DFT results

Formula, Space group, System, Method, Remark, Result
RuSn, Pm-3m, "(110) surface, 13.6 Å film", r2SCAN, -, surface energy 1.03 J/m2
Sb2VO5, P-1, -, PBEsol+DMFT, -, largest lasting moment of a d shell in the paramagnet 1.021 μB; largest instantaneous moment of a d shell 1.612 μB
Cd2 La2 O2 P1 Sb1, P4mm, "substitutional S impurity at the O site, site fraction 1/8", HSE06, -, calculated widest gap near the Fermi level 1.341 eV; calculated gap between filled and empty levels 1.341 eV
HfTa4Nb5, P4/mmm, "(101) surface, 12.9 Å film", HSE06, -, calculated band gap 0.00 eV
Al1 Au1 Ti1, F-43m, "substitutional Hg impurity at the Al site, site fraction 1/8", r2SCAN+rVV10, -, substitution energy 1.63 eV
Ag7 Pd2, P-31m, -, GAM, doubtful, density of states within about 0.2 eV of the Fermi level 0.330 states/eV per atom
Al1 As5 In7 Sb3, Pm, "substitutional Te impurity at the As site (site 1 of 5), site fraction 1/10", MACE-MPA-0+D3(BJ) (machine-learned potential), -, substitution energy 0.17 eV
Ba1 Bi2 O6, Fddd, -, r2SCAN, -, volume 17.4 Å³/atom
W2Ir3Co3, P-6m2, "neutral Ir-on-Co antisite, 24-atom cell", PBEsol, doubtful, net spin moment of the cell 3.103 μB
Al3 Ir2 Pd1 Zr3, P-62m, "(10-10) slab, 6.2 Å slab", optB88-vdW, doubtful: it includes the strain energy of another functional's geometry, surface energy 2.31 J/m2
Cs2GeI4, I4/mmm, "(100) surface, 5.8 Å film", r2SCAN, -, electron affinity 3.12 eV
Au3 Cu1, I4/mmm, "(100) slab, 9.9 Å slab", r2SCAN, -, work function 4.91 eV
Ge2 La1 Nd1 Ni4 Sb2, Imma, -, vdW-DF2, -, magnetic moment 0.34 μB/atom
Sr4IrO6, R-3c, -, r2SCAN+D3(BJ), -, largest spin moment on one atom 0.514 μB
nickel(II) oxide, R-3m, "substitutional Re impurity at the Ni site, site fraction 1/14", PBEsol, -, substitution energy 2.47 eV
Co4 Ge2 Ru3 Si2, P3m1, "substitutional Pt impurity at the Ru site (7-fold site), site fraction 1/9", r2SCAN, -, substitution energy -0.58 eV